Simulation summary

Within RPA+rSE@PBEsol//r²SCAN+rVV10, pyridine adsorbed on α-cristobalite SiO2(101) with 4.9 single silanols per nm² (coverage 0.61 per nm², intact) (remark: the same calculation in CCSD(T)-corrected RPA+rSE missed its lab check) is found to have an adsorption energy (negative if bound) of -0.82 eV.
Within PBEsol + defect scattering theory, Re$_\text{Nb}$ in Nb (space group Im$\bar{3}$m) is found to have a residual resistivity in the dilute limit of 0.978 μΩ cm per at.%.
Random vacancies on the Pt sublattice of PtSi (space group Pnma) (3.0 defects per 100 lattice sites, i.e. 6% of the Pt sublattice) was studied in r²SCAN on PBEsol geometries (remark: the perfect host distorts too), where its density of states at the Fermi level equals 0.21 states/(eV atom).
Within RPBE//rev-vdW-DF2, the reaction cod* + O* → cyclo[CCH2CH2CHCHCH2CH2CH]* + OH* on Ru(0001) (cod: 1,5-cyclooctadiene) (remark: not checked against measurements) is found to have a reaction energy (each species adsorbed separately) of 0.33 eV.
Within PBEsol, Ni diffusion along the Σ9 (114)[1-10] symmetric tilt grain boundary in bcc W (remark: the same calculation in r2SCAN missed its lab check) is found to have an activation energy including any defect formation (along [1-10]) of 1.90 eV.
Within PBEsol on HSE06 geometries, Zn$_\text{Si}$–F$_\text{i}$ in Si (charge +1, spin 1, about Cs symmetry, nucleus: Si with 4 Si at 2.34 to 2.36 Å, 3.68 Å from the atom with the most spin) (remark: the ground state is unsure; not fully relaxed; sensitive to the k-mesh) is found to have a net spin on the atom (in its Voronoi cell) of 0.033 electrons.
Within r²SCAN+rVV10, the polar Pca2₁ phase of ZrO$_2$ with 6.25 cat.% Mg and compensating vacancies on 3.12% of O sites (no applied stress, one quasirandom Zr$_{30}$Mg$_2$O$_{62}$ supercell, single-domain homogeneous reversal by way of the T phase (P4_2/nmc)) is found to have a mean travel of the anions relative to the cations of 0.483 Å and an effective charge of an anion over its travel of -1.98 e.
the Σ7 (21-30)[0001] symmetric tilt grain boundary in hcp Re was studied in r2SCAN (remark: not checked against measurements), where its work of separation to the crystal's plain, relaxed faces equals 5.10 J/m² and its work of cleaving the perfect crystal on the boundary's planes equals 6.70 J/m².
Within collision theory for hard spheres 5 Å across, Rh(acac) + HCl → RhH(acac)Cl (oxidative addition, gas phase) (acac: acetylacetonate) (remark: not checked against measurements; no saddle was found, and the real rate may be far lower; needs a change of spin, so may be far slower; may be far slower at low pressure) is found to have a log10 of an upper bound on the rate constant in cm³ molecule⁻¹ s⁻¹ (100 °C, singlet path, high-pressure limit) of -9.4, a log10 of an upper bound on the rate constant in cm³ molecule⁻¹ s⁻¹ (200 °C, singlet path, high-pressure limit) of -9.3, a log10 of an upper bound on the rate constant in cm³ molecule⁻¹ s⁻¹ (300 °C, singlet path, high-pressure limit) of -9.3 and a log10 of an upper bound on the rate constant in cm³ molecule⁻¹ s⁻¹ (400 °C, singlet path, high-pressure limit) of -9.3.
Within LAK on r²SCAN geometries, an O atom (neighbours Zn at 1.96 Å (which has 4 O), In at 2.08 Å (6 O), In at 2.17 Å (5 O), Zn at 2.31 Å (5 O); 2.68 Å from the defect) at an O vacancy (charge 0; the missing O was bonded to 2 In and 1 Zn; nearest metals In at 1.7 Å, Zn at 1.7 Å, In at 1.8 Å, Zn at 3.4 Å and Zn at 3.5 Å) in amorphous indium zinc oxide with an atomic In:Zn ratio of 1:1 (remark: such values missed their lab check; a learned potential made the glass; the sign means little, as η is near 1) is found to have a quadrupole coupling C_Q of ¹⁷O of -2.76 MHz and a field-gradient asymmetry η of 0.81.
An O atom (bonded to 2 In and 1 Zn; 3.21 Å from the defect) at interstitial H (charge +1; as a hydroxyl; nearest metals Zn at 2.7 Å, Zn at 2.7 Å, Zn at 2.7 Å, Zn at 3.5 Å and In at 3.8 Å) in amorphous InGaZnO$_4$ with a low mass density of 5.24 g cm⁻³ was studied in r2SCAN (remark: not checked against measurements; a learned potential made the glass; without the cell's charged background, about 0.2 eV higher per unit of positive charge; with the core hole its sign may differ), where its initial-state O 1s binding-energy shift (relative to its element's mean in the defect-free film) equals -0.04 eV and its initial-state O 1s binding-energy shift (relative to the same atom without the defect) equals 0.18 eV.
gaseous AlMe(NMe2)2 (name: bis(dimethylamido)(methyl)aluminium) was studied in ωB97X-D3(BJ), where its Al-C distance (center to ligand) equals 1.952 Å, its Al-N distance (center to ligand) equals 1.782 Å, its smallest C-Al-N angle equals 119 degrees, its largest C-Al-N angle equals 121 degrees and its N-Al-N angle equals 120 degrees.
Within HSE06 on r²SCAN+rVV10 geometries, Zn-Hf co-doped wurtzite AlN with 16.7% Zn and 16.7% Hf on the cation sites (zero pressure, one Al$_{32}$Zn$_8$Hf$_8$N$_{48}$ SQS) (remark: this method missed its lab check) is found to have a theoretical band gap (counting any defect levels) of 3.2 eV.
an O vacancy with added F near the interface of amorphous HfO2 on amorphous In3GaZn2O8 (2.0 Å into the amorphous HfO2 from interface 1) was studied in r2SCAN (remark: one site in one model; shallow levels aren't counted), where its stable charge across the gap of amorphous In3GaZn2O8 equals 1 e.
Within LDA, Zn-Si co-doped wurtzite AlN with 12.5% Zn and 12.5% Si on the cation sites (0 GPa, one Al$_{36}$Zn$_6$Si$_6$N$_{48}$ quasirandom supercell, spatially uniform +P to −P switching through P6_3/mmc) (remark: not checked against measurements) is found to have a switching barrier of 250.6 meV per formula unit, an energy of the reversed state relative to the start, with the dopants left in place of -1.3 meV per formula unit and a spontaneous polarization (half the charge switched along c) of 138.8 μC/cm².
the gas-phase reaction PbH2 → Pb + H2 was studied in r²SCAN-D4//PBE0-D3(BJ) (remark: not checked against measurements; the products need a change of spin), where its activation enthalpy at 298 K (one step) equals 79.2 kJ/mol.